First-principles data

formula & system & theory & remark & result \\
\hline
gaseous HO2⁺ & triplet, cation of: hydroperoxyl radical & ωB97X-D3(BJ) & - & ZPVE 0.360 eV \\
amorphous Al$_2$O$_3$ with 2.7 HF nm⁻² adsorbed on the clean surface & surface unit cell of 1.11 nm² & HSE06//r2SCAN+rVV10 & a rebuilt layer, which a real surface needn't reach; one patch of a glass that a learned potential made & valence band edge of the top half of the slab, referenced to the vacuum level -8.65 eV; conduction band minimum of the slab's upper half relative to vacuum -2.50 eV \\
reaction Pt(MeCp)(CH3)3(g) + H2(g) → Pt(s) + cyclo[C(CH2)CHCHCHCH](g) + 3 CH4(g) & - & RPBE//rev-vdW-DF2 & this method missed its lab check, putting depositions too far uphill & ΔE$_{elec}$ of reaction -2.30 eV; ΔG$_{rxn}$ (200 °C, each gas at 1 bar) -3.52 eV; ΔG$_{rxn}$ (300 °C, each gas at 1 bar) -3.77 eV; ΔG$_{rxn}$ (400 °C, each gas at 1 bar) -4.01 eV \\
the second transition state in the aqueous cleavage of the Zn-O bond of Zn(OH)(H2O)2-OSn(OH)3 (a cluster model of an oxide of In, Ga, Zn or Sn, such as IGZO or ITO) by oxalic acid & 3 further explicit waters, etchant at 1 mol/L, a path on which the metal first binds the new group; at this point: Zn-O forms & ωB97M-V/SMD//B3LYP-D4 & the vibrations don't confirm a saddle & Wiberg bond order between the central Zn and the leaving O 0.15; partial charge on the central Zn from IAO population analysis 1.57 e; IAO charge on the leaving O -0.97 e \\